Q: What does PBE give for SiB3N4 (P-3m1)?
A: The net magnetic moment is 0.00 μB/atom.